* MnNaK2F6 [I4/mmm]: r2SCAN+U mean atomic volume 14.2 Å³ per atom
* ZnNiDy4 [F-43m]: r²SCAN modulus of elasticity in shear 28 GPa, modulus of elasticity in tension 72 GPa
* Rh2SmGe2 [I4/mmm]: PBEsol+DMFT at 600 K with a fixed double counting, paramagnetic (remark: 4f levels left out; 4f moments left out) Eg (DMFT, paramagnetic) 0.0 eV, m*/m_DFT from DMFT 1.07, γ_DMFT per f.u. 7.8 mJ/(mol K²), instantaneous local moment from dynamical mean-field theory 1.202 Bohr magnetons, long-lived local magnetic moment (DMFT) 0.06 Bohr magnetons
* MnCd2Te3 [I-4m2]: HSEsol ΔHf -0.59 eV per atom